Simulation summary

a single Mg adatom on Pd(100)
functional: GGA-PBEsol
remark: the same calculation in r2SCAN+rVV10 missed its lab check on barriers
hopping diffusion barrier in the easiest direction: 0.643 eV
barrier for exchange with a surface atom: 1.154 eV

tetragonal (P42/nmc) HfO₂ co-doped with Al on 6.25% and Gd on 6.25% of the cation sites, with compensating vacancies on 3.12% of the O sites, fully relaxed Hf₂₈Al₂Gd₂O₆₂ supercell, one special quasi-random structure
functional: r2SCAN+rVV10
remark: the tetragonal cell is distorted, and is tetragonal only on average
mean Bader charge of Al: 2.58 e
mean Bader charge of Hf: 2.73 e
mean Bader charge of Gd: 2.22 e
mean Bader charge of O: -1.39 e

monoclinic ZrO₂, space group P21/c, doped with calcium (6.25% of cation sites) and containing 3.12% compensating oxygen vacancies, ε_xx = ε_yy = 0% referred to the polar phase's (001) plane, this phase's own lowest-energy orientation, one SQS realization, Zr₃₀Ca₂O₆₂
functional: r²SCAN
remark: not checked against measurements; the polar phase is strongly distorted
energy relative to the polar Pca21 film: -27.6 meV per formula unit

CC(O)CCO adsorbed on Ir(100)
functional: rev-vdW-DF2
shortest bond from adsorbate C to surface Ir: 1.94 Å
longest C-C bond length within the adsorbate: 1.53 Å
longest C-O bond length within the adsorbate: 1.21 Å

ZrSiO₄ (I4₁/amd, #141), P-H pair (P_Si–Hᵢ), charge -2, C1 symmetry, local vibrational mode: the highest of 2, mainly a stretch of P-H
functional: r²SCAN
remark: the structure may be metastable in r2SCAN
share of the mode's kinetic energy (on the defect's H): 0.97
share of the mode's kinetic energy (on a P 1.39 Å from the defect's H): 0.03
angle of the motion from the c axis (for the defect's H): 54 degrees

a Ge dangling bond (backed by two Ge and one O) near the interface of HfO2 on Ge(001), 0.4 Å into the Ge from interface 2, the lower (001) face of Ge against HfO2, total charge 0, reaction: Ge-H + H2O → Ge-OH + H2
functional: r²SCAN
remark: one path at one site in one model; an end point may not be fully relaxed; may include a change elsewhere in the stack; more than one step, with one saddle converged; the path dips below its start; not checked against measurements
forward barrier: 0.13 eV

short-circuited NiSi₂/o-ZrO₂/NiSi₂ heterostructure (polar Pca2_1 phase, Ni-terminated electrodes, all layers (001)-oriented), monodomain ferroelectric 8 cation layers thick, NiSi₂ (CaF2 structure) constrained to its in-plane lattice, abrupt interfaces, polarization with respect to Fm-3m fluorite
functional: self-consistent HSE06 on r2SCAN+rVV10 geometries
remark: the same calculation in HSE06 missed its lab check; the electrode is strained by up to 5.8%; sensitive to the k-mesh; a hybrid is unreliable in the metal
hole barrier (interface that the polarization points toward): 2.24 eV

clean (0001) surface of cobalt, surface Co atom (bonded to 9 Co, and to 2 C of the adsorbate; 0.1 Å above the adsorbate-free surface's top heavy atom; one of 2 alike) beside intact adsorbed PhSH, areal coverage of 1.19 per square nanometer
functional: r2SCAN ΔSCF on r2SCAN+rVV10 geometries
remark: its lab check passed, but had no case like this; at best metastable, as a reacted form is lower; about the mean of a spin-split line
core-level Co 2p3/2 binding-energy shift (relative to the substrate's own line): -0.04 eV
initial-state part of the Co 2p3/2 shift (relative to the substrate's own line): -0.08 eV
final-state (screening) part of the Co 2p3/2 shift (relative to the substrate's own line): 0.04 eV

Ge-substituted AlP (F-43m, 3.12% Ge occupancy on the Al site, 7.6×10²⁰ cm⁻³), periodically doped with neutral impurities, r2SCAN cell parameters from before doping, excluding SOC
functional: TASK on r2SCAN geometries
remark: the same calculation in HSE06 missed its lab check; the band is ill-defined, so it's taken as rigid; dopant states pin the Fermi level, so the carrier count is an estimate
Fermi level above the valence band edge: 2.597 eV

amorphous In-Ga-Zn oxide (In:Ga:Zn = 1:4:1), O atom (neighbours Ga at 1.84 Å (which has 5 O), Ga at 2.09 Å (6 O), In at 2.20 Å (5 O), Ga at 2.25 Å (4 O); 2.43 Å from the defect) at an O vacancy (charge 0; the missing O was bonded to 3 Ga; nearest metals Ga at 1.5 Å, Ga at 1.7 Å, Ga at 2.3 Å, Ga at 3.1 Å and Zn at 3.1 Å)
functional: r2SCAN with a full core hole
remark: such values missed their lab check; a learned potential made the glass
shift of the onset of the O K-edge absorption (relative to the same atom without the defect): -0.15 eV
shift of the centroid of the O K-edge absorption (relative to the same atom without the defect): -0.08 eV

VN (P-6m2, #187), vacancy-mediated migration of Hf, V-site substitutional–vacancy pair, vacancy also on the V site
functional: PBEsol on r2SCAN geometries
remark: the same calculation in r2SCAN missed its lab check; a structure wasn't relaxed in its final electronic state
activation energy of diffusion at a fixed vacancy concentration: 2.08 eV

free-standing Hf₀.₅Zr₀.₅O₂ slab (parent phase: tetragonal P42/nmc, orientation: (001), cation layers: 6), indexed with a = 3.6 Å, b = 3.6 Å, c = 5.2 Å, Hf and Zr on alternating planes, each surface with 1 × (2 Cl in place of one O) per 26 Å²
functional: HSE06 on r2SCAN+rVV10 geometries
remark: this method missed its lab check; it may have no barrier to the lower form; only metastable; the k-mesh can miss a band edge
ionisation energy (from the bulk band edge, mean of both faces): 10.02 eV

MnP-type PtSi(010) / N-terminated rock-salt TiN(111) (7 atomic planes) / MnP-type PtSi(010) junction, bottom/middle/top, surface cell ratio 3:13:3, ε_max = 2.8%, in-plane rotation of close-packed rows between adjacent crystals 1° (lower interface), 1° (upper interface)
functional: r²SCAN
remark: this method missed its lab check; an idealized interface; a lower structure may exist
work of adhesion (between the lower PtSi and the TiN): 2.22 J/m²

Ba/Hf co-doped SrTiO₃ perovskite (2 Ba replacing Sr and 2 Hf replacing Ti per 8 f.u.), a single unstressed quasirandom cell of Cc symmetry, pseudocubic lattice parameters a ≤ b ≤ c
functional: GGA-PBEsol
remark: the same calculation in PBEsol on the r2SCAN+rVV10 structure missed its lab check
optical permittivity along a: 5.57
optical permittivity along b: 5.57
optical permittivity along c: 5.32

α-Al₂O₃, F-vacancy pair (F_O–V_O), spin state with total moment 1 μB for defect charge +2 and 0 μB for defect charge +1
functional: DD-r2SCAN
remark: the pair isn't bound at some charges
transition level above valence band (+2/+1): 4.85 eV
transition level below conduction band (+2/+1): 5.30 eV

GaP (F-43m, #216), primary knock-on phosphorus atom, struck atom bonded to 4 Ga, 20.6 eV transferred, single event, 144 atoms per cell, 0 K, initial momentum along [-0.2 -1 -0.57], 29° off the direction to a bonded atom, Ga lying 2.1 Å downrange at a lateral offset of 1.1 Å
functional: PBEsol on r2SCAN geometries
remark: not checked against measurements
energy stored in the relaxed damage: 3.72 eV